Simulation summary

| Formula | Case | Theory | Remark | Activation barrier from the adsorbed state [eV] |
|---|---|---|---|---|
| TiN(111), with a full layer of O in the places of the next N, and H on one O in three, carrying the product of O-H* + CoCp(CO)2 → O-Co(CO)2* + CpH | reaction Co(CO)2* + H2 → Co(CO)(H2)* + CO, cell footprint 0.93 nm² | r²SCAN+rVV10 | not checked against measurements; includes a rearrangement of the surface; the precursor's own reaction is doubtful | 1.41 |
| amorphous HfO$_{2}$ surface bearing 6.7 OH groups per nm² | reaction [C2H5O]* + Hf(NEtMe)4 → NEtMe* + [C2H5O]Hf(NEtMe)3 (Hf(NEtMe)4 = tetrakis(ethylmethylamido)hafnium) at a full inhibitor layer of ethanol (bound by EtOH + OH* → C2H5O* + H2O; 5.9 per nm²), cell footprint 1.19 nm² | HSE06-D3(BJ)//r²SCAN+rVV10 | not checked against measurements; crowded by its periodic images; from a constrained structure, not a true saddle; one patch of a glass that a learned potential made | 3.12 |